{"compound": "YSc2GaN (yttrium scandium gallium nitride)", "space_group": "P4/mmm, #123", "system": "neutral Y_Sc center, supercell of 30 atoms", "method": "r2SCAN meta-GGA", "mean outward shift of the defect site's first shell of neighbours [Å]": 0.090, "largest shift of a host atom [Å]": 0.107}
{"compound": "V5MnSi2 (vanadium manganese silicide)", "space_group": "P-4m2, #115", "system": "neutral vanadium-on-Mn antisite, supercell of 32 atoms", "method": "r2SCAN meta-GGA", "mean outward shift of the defect site's first shell of neighbours [Å]": 0.012, "largest shift of a host atom [Å]": 0.040}
{"compound": "PuIn3 intermetallic", "space_group": "Pm-3m, #221", "system": "neutral v_Pu center, supercell of 32 atoms", "method": "DFT (PBEsol)", "mean outward shift of the defect site's first shell of neighbours [Å]": -0.090, "largest shift of a host atom [Å]": 0.090}
{"compound": "Y2CuSe", "space_group": "R-3m", "system": "neutral Cu-on-Y antisite, 28-atom cell", "method": "r2SCAN meta-GGA", "mean outward shift of the defect site's first shell of neighbours [Å]": -0.390, "largest shift of a host atom [Å]": 0.844}
{"compound": "HgZn4S2Te3", "space_group": "R3m", "system": "neutral S vacancy (site 1 of 2), 40-atom cell", "method": "r2SCAN meta-GGA", "mean outward shift of the defect site's first shell of neighbours [Å]": -0.093, "largest shift of a host atom [Å]": 0.898}
{"compound": "PdNi2InSb", "space_group": "P3m1", "system": "neutral Ni-on-Pd antisite, 30-atom cell", "method": "r2SCAN meta-GGA", "mean outward shift of the defect site's first shell of neighbours [Å]": -0.049, "largest shift of a host atom [Å]": 0.090}
{"compound": "ScHfPt4Si2", "space_group": "Amm2", "system": "neutral Hf-on-Pt antisite (site 2 of 2), 32-atom cell", "method": "r2SCAN meta-GGA", "mean outward shift of the defect site's first shell of neighbours [Å]": 0.085, "largest shift of a host atom [Å]": 0.138}
{"compound": "MgPbSn2Te4 (magnesium lead tin telluride)", "space_group": "P2/m, #10", "system": "neutral v_Te center (next to 1 Mg, 2 Pb and 3 Sn), supercell of 32 atoms", "method": "r2SCAN meta-GGA", "mean outward shift of the defect site's first shell of neighbours [Å]": -0.127, "largest shift of a host atom [Å]": 0.519}